Within r2SCAN, ZrO2, polar orthorhombic Pca21 structure, O sublattice 3.12% vacant with no charge compensation (stress-free, Zr32O62 cell, single domain, axis 1 the long one and 3 along the polarization as counted from fluorite) (remark: not checked against measurements) is found to have an elastic tensor component C44 of 85 GPa, an elastic tensor component C55 of 84 GPa and an elastic tensor component C66 of 122 GPa.
polar orthorhombic (Pca21) ZrO2 with La on 6.25% of the cation sites and compensating vacancies on 1.56% of the O sites, with the dopants filling adjacent cation planes in turn, normal to the polar phase's b axis (stress-free, Zr30La2O63 cell, single domain, axis 1 the long one and 3 along the polarization as counted from fluorite) was studied in LDA (remark: not checked against measurements), where its elastic tensor component C44 equals 82 GPa, its elastic tensor component C55 equals 79 GPa and its elastic tensor component C66 equals 110 GPa.
Within r2SCAN, polar orthorhombic (Pca21) Hf0.5Zr0.5O2 with Mg on 3.12% of the cation sites, compensating vacancies on 1.56% of the O sites and uncompensated vacancies on 3.12% of the O sites (stress-free, one quasi-random Zr16Hf15MgO61 cell, single domain, axis 1 the long one and 3 along the polarization as counted from fluorite) (remark: not checked against measurements) is found to have an elastic tensor component C44 of 77 GPa, an elastic tensor component C55 of 73 GPa and an elastic tensor component C66 of 111 GPa.
polar orthorhombic HfO2 (space group Pca2_1) with 3.12% of the cations replaced by Lu and 3.12% by Nb (stress-free, one quasi-random Hf30LuNbO64 cell, single domain, axis 1 the long one and 3 along the polarization as counted from fluorite) was studied in PBEsol (remark: not checked against measurements), where its elastic tensor component C44 equals 90 GPa, its elastic tensor component C55 equals 91 GPa and its elastic tensor component C66 equals 132 GPa.
Within r2SCAN+rVV10, polar orthorhombic (space group No. 29) HfO2 co-substituted with La (6.25% of cation sites) and Gd (6.25% of cation sites) plus compensating O-site vacancies (3.12% of O sites) (stress-free, one quasi-random Hf28La2Gd2O62 cell, single domain, axis 1 the long one and 3 along the polarization as counted from fluorite) (remark: not checked against measurements) is found to have an elastic tensor component C44 of 67 GPa, an elastic tensor component C55 of 69 GPa and an elastic tensor component C66 of 90 GPa.
polar orthorhombic (Pca21) Hf0.25Zr0.75O2 with Ca on 3.12% of the cation sites and compensating vacancies on 1.56% of the O sites (stress-free, one quasi-random Zr24Hf7CaO63 cell, single domain, axis 1 the long one and 3 along the polarization as counted from fluorite) was studied in HSE06 (remark: not checked against measurements), where its elastic tensor component C44 equals 86 GPa, its elastic tensor component C55 equals 76 GPa and its elastic tensor component C66 equals 113 GPa.
Within r2SCAN, strontium-doped Hf0.5Zr0.5O2 in the polar Pca2_1 phase, Sr on 3.12% of cation sites with compensating V_O on 1.56% of O sites ((111) film at -3% biaxial strain, one quasi-random Zr16Hf15SrO63 cell, single domain, axis 1 the long one and 3 along the polarization as counted from fluorite) (remark: not checked against measurements) is found to have an elastic tensor component C44 of 89 GPa, an elastic tensor component C55 of 89 GPa and an elastic tensor component C66 of 123 GPa.
Within r2SCAN+rVV10, boron-doped HfO2 in the polar Pca2_1 phase, B on 12.5% of cation sites with compensating V_O on 3.12% of O sites (stress-free, one quasi-random Hf28B4O62 cell, single domain, axis 1 the long one and 3 along the polarization as counted from fluorite) (remark: not checked against measurements) is found to have an elastic tensor component C44 of 69 GPa, an elastic tensor component C55 of 67 GPa and an elastic tensor component C66 of 75 GPa.